Computed values

Calculations on an O atom (bonded to 1 In and 2 Ga at 1.86 to 2.11 Å) in InGaZnO₄ quenched into the amorphous state at 3 K ps⁻¹ (quenched structure 7, no defects) with HSE06 on r2SCAN geometries (remark: such values missed their lab check; a learned potential made the glass) yield a nuclear quadrupole coupling constant C_Q of ¹⁷O of 6.08 MHz.